Calculated properties

Formula & Space group & Functional & Formation energy [eV per atom] \\
\hline
Mn4ZnO8 & No. 166 & r2SCAN+U & -1.8 \\
AgPt6Pd3 & No. 164 & r2SCAN & 0.0 \\
Y3IrB7 & Cmcm & r2SCAN & -0.7 \\
C24H34CoN2O10 & No. 2 & r2SCAN+rVV10 & -0.4 \\